Calculated properties

GGA-PBE gives Mg₃Cd₂Zn₃O₈ (P3m1, trigonal) a lattice constant a of 3.356 Å, a lattice constant c of 21.86 Å, a density of 4.844 g/cm³, a mean distance to the nearest neighbour of 2.013 Å, a shortest distance from O to its first shell of neighbours of 1.980 Å and a longest distance from O to its first shell of neighbours of 2.235 Å.
GGA-PBEsol predicts that NiCuAl3 (P3m1) (at 2.5 GPa) has a lattice constant a of 4.036 Å, a lattice constant c of 4.858 Å, a density of 4.924 g/cm³, a mean distance to the nearest neighbour of 2.412 Å, a shortest distance from Ni to its first shell of neighbours of 2.392 Å and a longest distance from Ni to its first shell of neighbours of 2.728 Å.
GGA-PBEsol gives Co3NiSi8 (Cmmm) (+2% uniaxial strain along [010]) a lattice constant a of 7.463 Å, a lattice constant b of 10.87 Å, a lattice constant c of 3.736 Å, a density of 5.045 g/cm³, a mean distance to the nearest neighbour of 2.298 Å and a shortest distance from Co to its first shell of neighbours of 2.289 Å.
r2SCAN meta-GGA gives MgCdZn₄O₆ (Cm, monoclinic) a lattice constant a of 17.09 Å, a lattice constant b of 3.273 Å, a lattice constant c of 5.709 Å, a density of 5.453 g/cm³, a mean distance to the nearest neighbour of 1.980 Å and a β of the conventional cell of 109.5 °.
GGA-PBE gives FeCoW₂O₈ (P2, monoclinic) (ε_biax = +2% in the (001) plane) a lattice constant a of 4.794 Å, a lattice constant b of 5.852 Å, a lattice constant c of 4.898 Å, a density of 7.377 g/cm³, a mean distance to the nearest neighbour of 1.904 Å and a shortest distance from Co to its first shell of neighbours of 2.069 Å.
PBE+D3(BJ) gives nevskite (BiSe) (P3̄m1, trigonal) (ε_biax = +1% in the (0001) plane) a lattice constant a of 4.259 Å, a lattice constant c of 22.34 Å, a density of 8.172 g/cm³, a mean distance to the nearest neighbour of 2.941 Å, a shortest distance from Se to its first shell of neighbours of 2.878 Å and a longest distance from Se to its first shell of neighbours of 3.095 Å. Experimentally, unstrained BiSe (P-3m1) has a = 5.99 Å (298 K) and a density of 7.98 g/cm³.
GGA-PBE predicts that CsRbCd₂F₆ (Fm3̄m, cubic) has a lattice constant a of 9.066 Å, a density of 4.967 g/cm³, a mean distance to the nearest neighbour of 2.454 Å, a shortest distance from F to its first shell of neighbours of 2.266 Å and a longest distance from F to its first shell of neighbours of 2.266 Å.
GGA-PBE predicts that Bi₄AsO₄Br (C2/m, monoclinic) (ε_biax = -2% in the (001) plane) has a lattice constant a of 12.68 Å, a lattice constant b of 3.853 Å, a lattice constant c of 8.264 Å, a density of 8.955 g/cm³, a mean distance to the nearest neighbour of 2.432 Å and a shortest distance from Bi to its first shell of neighbours of 2.234 Å.